compound & symmetry & system & method & remark & electron band mass [m_0] \\
\hline
K3AsP2 & C2/c & -0.8% uniaxial strain along [100] & r2SCAN meta-GGA & - & 1.48 \\
TlNaGeF$_6$ & F$\bar{4}$3m & - & DFT (PBEsol) & doubtful & 1.15 \\
PtSr$_2$H$_4$ & I4/mmm & - & DFT (PBEsol) & - & 0.38 \\
HgCa$_2$O$_2$I$_2$ & C2/m & on the lattice of Ca2HgO2Br2 & MGGAC & - & 0.58 \\
C4Cl3CoO4Ge & R3 & at 1 GPa & rev-vdW-DF2 & - & 2.05 \\
C$_6$H$_2$Br$_2$N$_2$O & P2$_1$2$_1$2$_1$ & at 3 GPa & HSE06+D3(BJ) & - & 2.87 \\
NiRuTi$_2$Sb$_2$ & I$\bar{4}$2d & - & vdW-DF3-opt1 & - & 1.00 \\
CaZnPH & P63mc & - & WC & - & 0.38 \\
CuAgPb$_2$S$_2$F$_2$ & P$\bar{4}$m2 & - & r2SCAN meta-GGA & - & 0.77 \\
NbCa$_2$N$_3$ & C2/c & - & r2SCAN meta-GGA & doubtful & 1.08 \\
BaSiS3 & C2/m & on the lattice of BaSiSe3 & EV93 & - & 0.82 \\
TiSSe & I2$_1$2$_1$2$_1$ & - & r2SCAN meta-GGA & - & 1.21 \\